Calculated properties

Q: What does N12 give for BaB2ZrS3O3 (P1) (remark: doubtful)?
A: The direction-averaged hole mass m$_h$ (harmonic mean) is 3.325 m0.